Computed values

dried a-SiO₂ slab with a free OH coverage of 1.4 nm⁻² and strained Si exposed at the surface, surface O atom (bonded to Si, and to Mo of the adsorbate; 0.9 Å below the adsorbate-free surface's top heavy atom) beside reacted Mo(NMe2)4 (split into C6H18MoN3 (on O) and C2H6N (on Si)), adsorbate coverage of 0.69 per nm² by PBEsol ΔSCF on r2SCAN+rVV10 geometries (remark: its lab check passed, but had no case like this; one small patch, and a learned potential made the glass; the surface is metastable, as it has a lower form; other products may be lower) -> O 1s core ionization energy (relative to the vacuum level of the surface with no adsorbate, calibrated using one experimental peak) 535.30 eV, EB(O 1s) − EB(substrate O 1s) -2.87 eV
hydroxylated monoclinic HfO2(001), with 7.6 bridging OH per nm², O atom (in C6H17HfN2O; bonded to H and Hf, and to Hf of the surface) of the adsorbed product of the step O-Hf(NEtMe)3* + H2O → O-Hf(NEtMe)2(OH)* + HNEtMe (earlier: Hf(NEtMe)4 binds at O-H and loses NEtMe as HNEtMe), coverage 0.95 per nm² by HSE06 ΔSCF on r2SCAN+rVV10 geometries (remark: its lab check passed, but had no case like this; the product may have lower forms) -> O 1s core ionization energy (relative to the vacuum level of the surface with no adsorbate, calibrated using one experimental peak) 536.93 eV, EB(O 1s) − EB(substrate O 1s) 1.62 eV
Si₀.₅Ge₀.₅(100)-(2×1) slab whose dimer atoms each carry one H, O atom (in Cl2HMoO; bonded to Mo) of reacted MoO2Cl2 (split into Cl2HMoO (with H from the slab, on Ge) and O (on Si)), adsorbate coverage of 0.82 per nm² by r2SCAN ΔSCF on r2SCAN+rVV10 geometries (remark: its lab check passed, but had no case like this; one random arrangement of the alloy; other products may be lower; less sure, as electrons probably drifted into a level that the hole pulls down) -> O 1s core ionization energy (relative to the vacuum level of the surface with no adsorbate, calibrated using one experimental peak) 536.00 eV
Al₂O₃/GaN(0001), mean line of the regular O atoms inside the amorphous Al2O3 in a stack by HSE06 ΔSCF (remark: one small model of the interface; the glass has partly ordered) -> O 1s binding energy relative to the GaN VBM, calibrated to one measured peak 529.45 eV
Ru(0001) fully covered with fcc-site H, O atom (in C3H2CoNO4; bonded to C; one of 3 alike) of reacted Co(CO)3(NO) (turned into C3HCoNO4 (with H from the slab, on H and Ru)), adsorbate coverage of 0.99 per nm² by r2SCAN ΔSCF on r2SCAN+rVV10 geometries (remark: its lab check passed, but had no case like this; other products may be lower; a charge-transfer final state, so the main line may lie higher) -> O 1s core-level binding energy (CLBE, Fermi-level reference, aligned to one measured peak) 533.15 eV
hydroxylated anatase TiO2(001), with 4.7 terminal OH per nm², surface O atom (bonded to Ti, and to Zn of the adsorbate; accepting an H bond from O; 0.1 Å below the adsorbate-free surface's top heavy atom) beside the adsorbed product of the step O-H* + ZnEt2 → O-ZnEt* + C2H6, coverage 0.78 per nm² by PBEsol ΔSCF on r2SCAN+rVV10 geometries (remark: its lab check passed, but had no case like this; the real surface's full reconstruction is left out; the product may have lower forms) -> O 1s core ionization energy (relative to the vacuum level of the surface with no adsorbate, calibrated using one experimental peak) 535.77 eV, EB(O 1s) − EB(substrate O 1s) 0.08 eV
adsorbate-free Rh(111), O atom (in O2; bonded to O, and to Rh of the surface) of reacted O3 (split into O (on Rh) and O2 (on Rh)), adsorbate coverage of 1.01 per nm² by r2SCAN ΔSCF on r2SCAN+rVV10 geometries (remark: other products may be lower) -> O 1s core-level binding energy (CLBE, Fermi-level reference, aligned to one measured peak) 530.50 eV
adsorbate-free Al(111), O atom (bonded to C) of intact adsorbed CO, adsorbate coverage of 0.91 per nm² by RPBE ΔSCF on r2SCAN+rVV10 geometries (remark: its lab check passed, but had no case like this) -> O 1s core-level binding energy (CLBE, Fermi-level reference, aligned to one measured peak) 532.60 eV
gaseous ethanol (EtOH), O atom (bonded to H and C), isolated molecular species by RPBE ΔSCF on r2SCAN+rVV10 geometries -> O 1s binding energy (referenced to the vacuum level, calibrated to one measured line) 538.73 eV, O 1s BE shift from O with 2 bonded H neighbors in H₂O vapor -1.17 eV
a-InGaZnO₄ with OH coverage of 6.9 nm⁻², O atom (bonded to C) of intact adsorbed CO, adsorbate coverage of 0.86 per nm² by PBEsol ΔSCF on r2SCAN+rVV10 geometries (remark: its lab check passed, but had no case like this; one small patch, and a learned potential made the glass; the surface is metastable, as it has a lower form; at best metastable, as a reacted form is lower; a bond of the surface opens) -> O 1s core ionization energy (relative to the vacuum level of the surface with no adsorbate, calibrated using one experimental peak) 536.34 eV, EB(O 1s) − EB(substrate O 1s) 1.70 eV
adsorbate-free Cu(111), O atom (bonded to S, and to 2 Cu of the surface) of intact adsorbed SO2, adsorbate coverage of 1.14 per nm² by r2SCAN ΔSCF on r2SCAN+rVV10 geometries -> O 1s core-level binding energy (CLBE, Fermi-level reference, aligned to one measured peak) 530.28 eV
a-Al₂O₃ with OH coverage of 7.2 nm⁻², surface O atom (bonded to H and Al, and to Al of the adsorbate; level with the adsorbate-free surface's top heavy atom) beside intact adsorbed Al(NMe2)3, adsorbate coverage of 0.90 per nm² by HSE06 ΔSCF on r2SCAN+rVV10 geometries (remark: its lab check passed, but had no case like this; one small patch, and a learned potential made the glass; the surface is metastable, as it has a lower form; at best metastable, as a reacted form is lower; a bond of the surface opens) -> O 1s core ionization energy (relative to the vacuum level of the surface with no adsorbate, calibrated using one experimental peak) 538.21 eV, EB(O 1s) − EB(substrate O 1s) 2.22 eV
hydroxylated wurtzite ZnO(0001), with 5.6 bridging OH per nm², surface O atom (bonded to 2 H and Zn; donating 2 H bonds to O; 0.6 Å above the adsorbate-free surface's top heavy atom) beside reacted EtOH (split into C2H5O (on Zn) and H (on O)), coverage 0.92 per nm² by PBEsol ΔSCF on r2SCAN+rVV10 geometries (remark: the slab has an unscreened polarization field; the slab's own field lowers the top's lines by roughly 0.2 eV against the substrate's; other products may be lower) -> O 1s core ionization energy (relative to the vacuum level of the surface with no adsorbate, calibrated using one experimental peak) 535.42 eV, EB(O 1s) − EB(substrate O 1s) 1.90 eV
TiN(111), with a full layer of O in the places of the next N, and H on one O in three, surface O atom (bonded to 3 Ti, and to Zr of the adsorbate; 0.1 Å above the adsorbate-free surface's top heavy atom) beside intact adsorbed ZrCl4, coverage 1.08 per nm² by PBEsol ΔSCF on r2SCAN+rVV10 geometries (remark: its lab check passed, but had no case like this; an idealized termination) -> O 1s core-level binding energy (CLBE, Fermi-level reference, aligned to one measured peak) 531.39 eV
adsorbate-free Mo(110), O atom (bonded to C, and to 2 Mo of the surface; one of 2 alike) of intact adsorbed tricarbonyl(2,3-dimethylbutadiene)ruthenium, adsorbate coverage of 0.89 per nm² by PBEsol ΔSCF on r2SCAN+rVV10 geometries (remark: its lab check passed, but had no case like this; at best metastable, as a reacted form is lower) -> O 1s core-level binding energy (CLBE, Fermi-level reference, aligned to one measured peak) 531.54 eV
amorphous SiO₂ sandwiched between W(110) electrodes with 1.8 additional O atoms/nm², O atom (bonded to 1 Si at 1.65 Å and 3 W at 2.17 to 2.25 Å; 1.4 Å outside the electrode's outer plane) in a stack by LAK ΔSCF on r2SCAN geometries (remark: atoms' shifts narrowly missed their lab check; one small model of the interface; the stack has a lower, rebuilt form; the oxide's binding energies are probably too high) -> O 1s core-electron binding energy (CEBE) from the Fermi level, with one-line calibration to experiment 532.27 eV
hydroxylated MgO(111) surface with 13.1 bridging OH groups per nm², surface O atom (bonded to H and 3 Mg, and to O of the adsorbate; donating 2 H bonds to O; 0.2 Å above the adsorbate-free surface's top heavy atom) beside adsorbed atomic O, adsorbate coverage of 1.09 per nm² by HSE06 ΔSCF on r2SCAN+rVV10 geometries (remark: at best metastable, as a reacted form is lower; less sure, as electrons probably drifted into a level that the hole pulls down) -> O 1s core ionization energy (relative to the vacuum level of the surface with no adsorbate, calibrated using one experimental peak) 536.41 eV, EB(O 1s) − EB(substrate O 1s) 4.33 eV
bare Ge(100) p(2×2) surface with tilted dimers, O atom (bonded to H and C, and to Ge of the surface) of intact adsorbed EtOH, adsorbate coverage of 0.78 per nm² by r2SCAN ΔSCF on r2SCAN+rVV10 geometries -> O 1s core ionization energy (relative to the vacuum level of the surface with no adsorbate, calibrated using one experimental peak) 538.83 eV
Hf0.5Zr0.5O2/SiO2 on Si(001), mean line of the regular O atoms inside the amorphous SiO2 on the channel's upper face in a stack by r2SCAN ΔSCF on HSE06 geometries (remark: one small model of the interface) -> binding energy of the oxygen 1s core level with respect to the top of the silicon valence band, calibrated on one measured line 532.29 eV
hydroxylated h-La₂O₃(0001) with 10.0 OH nm⁻², O atom (in ClMoO2; bonded to Mo, and to La of the surface; accepting an H bond from O) of the adsorbed product of the step O-H* + MoO2Cl2 → O-MoO2Cl* + HCl, adsorbate coverage of 0.83 per nm² by HSE06 ΔSCF on r2SCAN+rVV10 geometries (remark: its lab check passed, but had no case like this; one of several forms of this termination; the surface is metastable, as it has a lower form; the product may have lower forms; a little less sure, as it converged slowly) -> O 1s core ionization energy (relative to the vacuum level of the surface with no adsorbate, calibrated using one experimental peak) 534.30 eV
hydroxylated monoclinic ZrO2(-111), with 4.5 bridging OH per nm², surface O atom (bonded to H and 3 Zr; 1.0 Å below the adsorbate-free surface's top heavy atom) beside reacted NF3 (split into NO (with O from the slab, with no bond to the surface) and 3 × F (on Zr)), coverage 0.75 per nm² by PBEsol ΔSCF on r2SCAN+rVV10 geometries (remark: its lab check passed, but had no case like this; other products may be lower) -> O 1s core ionization energy (relative to the vacuum level of the surface with no adsorbate, calibrated using one experimental peak) 536.38 eV, EB(O 1s) − EB(substrate O 1s) 1.55 eV
structurally distorted (100)-oriented cubic TaN with a bare surface, O atom (bonded to H and C, and to Ta of the surface) of intact adsorbed iPrOH, adsorbate coverage of 0.65 per nm² by PBEsol ΔSCF on r2SCAN+rVV10 geometries (remark: its lab check passed, but had no case like this; the thin slab distorts; the surface is metastable, as it has a lower form; the slab is probably too thin, so it may be 0.4 eV off) -> O 1s core-level binding energy (CLBE, Fermi-level reference, aligned to one measured peak) 534.29 eV
dimerized Si(100) (2×1) with a monolayer of H, one on each dimer atom, O atom (in O3Ru; bonded to Ru, and to Si of the surface) of reacted RuO4 (split into O2Ru (on Si) and 2 × O (on Si)), adsorbate coverage of 0.85 per nm² by PBEsol ΔSCF on r2SCAN+rVV10 geometries (remark: its lab check passed, but had no case like this; other products may be lower) -> O 1s core ionization energy (relative to the vacuum level of the surface with no adsorbate, calibrated using one experimental peak) 534.69 eV
AlN(101̄0) with 1 ML of OH on Al and 1 ML of H on N (1 ML = one per top-layer atom of that element), surface O atom (bonded to Al, and to Mo of the adsorbate; level with the adsorbate-free surface's top heavy atom) beside the adsorbed product of the step O-H* + MoO2Cl2 → O-MoO2Cl* + HCl, adsorbate coverage of 1.08 per nm² by PBEsol ΔSCF on r2SCAN+rVV10 geometries (remark: its lab check passed, but had no case like this; the surface is metastable, as it has a lower form; the product may have lower forms) -> O 1s core ionization energy (relative to the vacuum level of the surface with no adsorbate, calibrated using one experimental peak) 535.90 eV
SiO₂/Si₃N₄ (model 2), mean line of the regular O atoms inside the amorphous SiO2 in a stack by HSE06 ΔSCF (remark: one small model of the interface) -> O 1s peak position (binding energy, amorphous Si₃N₄ VBM at zero, calibrated to one experimental peak) 531.26 eV
hydroxylated rutile SnO2(110), with 4.7 terminal OH and 4.7 bridging OH per nm², surface O atom (bonded to 3 Sn; 1.8 Å below the surface's top heavy atom; one of 6 alike) by HSE06 ΔSCF on r2SCAN+rVV10 geometries (remark: its lab check passed, but had no case like this) -> O 1s binding energy (referenced to the vacuum level, calibrated to one measured line) 536.35 eV, EB(O 1s) − EB(substrate O 1s) 0.32 eV
MIM structure with a monoclinic HfO₂(010) dielectric and TiN(001) electrodes, O atom (bonded to 3 Hf at 2.06 to 2.18 Å; 4.4 Å into the monoclinic HfO2(010) from the electrode's outer plane) in a stack by PBEsol ΔSCF on r2SCAN geometries (remark: atoms' shifts narrowly missed their lab check; one small model of the interface; the stack has a lower, rebuilt form; the oxide's binding energies are probably too high) -> O 1s core-electron binding energy (CEBE) from the Fermi level, with one-line calibration to experiment 531.60 eV